According to DD-PBE0 on HSE06 geometries, the O-O pair (O(C)–O(C)) in 4H-carborundum (4H polytype, charge +1, spin 1/2, on the hexagonal site of C and the hexagonal site of C, about C1 symmetry, nucleus: Si with 3 C at 1.86 to 1.93 Å and 1 Si at 2.36 Å, 3.25 Å from the atom with the most spin) (remark: this charge is never the stable one) has a Voronoi atomic spin population ρ of 0.041 electrons.
According to HSE, the C-C pair (C(O)–C(O)) in monoclinic hafnium(IV) oxide [P21/c] (charge -1, spin 1/2, on the O site with 4 Hf at a mean 2.20 Å and the O site with 3 Hf at a mean 2.08 Å, about C1 symmetry, nucleus: Hf with 6 O at 2.10 to 2.20 Å and 1 C at 2.35 Å, 2.93 Å from the atom with the most spin) has a Voronoi atomic spin population ρ of 0.060 electrons, a local s-channel spin population (PAW-sphere projection) of 0.002 electrons, a site-projected net spin of p character (PAW sphere) of 0.003 electrons and a d-projected spin magnetization within the atom's PAW sphere of 0.044 electrons.
According to HSE, substitutional Tc in elemental silicon-I (charge 0, spin 1/2, about D2d symmetry, nucleus: Si with 4 Si at 2.36 Å, 5.93 Å from the atom with the most spin, mean of 4 alike) has a Voronoi atomic spin population ρ of 0.003 electrons and a site-projected net spin of p character (PAW sphere) of 0.001 electrons.
At the PBEsol on HSE06 geometries level, P on Si's site next to a vacancy of N in beta-Si3N4 [P63/m] (charge -1, spin 1/2, on the N site with 3 Si at a mean 1.74 Å, about C1 symmetry, nucleus: Si with 4 N at 1.71 to 1.74 Å, 3.03 Å from the atom with the most spin) (remark: this charge is never the stable one) shows a Voronoi atomic spin population ρ of 0.012 electrons.
At the r²SCAN on HSE06 geometries level, the Sn-C pair (Sn(Si)–C(Si)) in alpha-quartz silicon(IV) oxide (charge +1, spin 1/2, about C1 symmetry, nucleus: Sn with 4 O at 1.88 to 1.99 Å, part of the defect, 3.41 Å from the atom with the most spin) shows a Voronoi atomic spin population ρ of 0.000 electrons.